- lithium yttrium tungstate (P2/c): r²SCAN theoretical density 6.73 g cm⁻³, energy relative to competing phases -13 meV atom⁻¹, atomisation energy per atom 6.45 eV/atom; vs experiment: density 6.73 g/cm³ (wolframite type, single crystal)
- Mn2Al (I4/mmm): r²SCAN+rVV10 theoretical density 5.68 g cm⁻³, energy relative to competing phases 38 meV atom⁻¹, atomisation energy per atom 3.76 eV/atom, DOS at E<sub>F</sub> 0.75 per eV per atom
- samarium cobalt oxide perovskite: r²SCAN theoretical density 8.09 g cm⁻³, energy relative to competing phases 7 meV atom⁻¹; vs experiment: density 8.04 g/cm³ (perovskite, from unit-cell volume)
- LaPd<sub>2</sub> (Cmcm): r²SCAN theoretical density 9.17 g cm⁻³, energy relative to competing phases 22 meV atom⁻¹, atomisation energy per atom 4.88 eV/atom, DOS at E<sub>F</sub> 0.43 per eV per atom